First-principles data

Crystal, Space group, Theory, Result
ThW2SiC, Cmcm, "Eliashberg theory (on r2SCAN's linear response, with PBEsol's spin-orbit correction)", "λ × mean-squared phonon energy from r2SCAN (SOC correction included, if any) 429 meV²; ω_log (r2SCAN, with any SOC correction) 19.9 meV"
Cu2ZnSiSe3S, Cm, HSE06, calculated E_gap 1.82 eV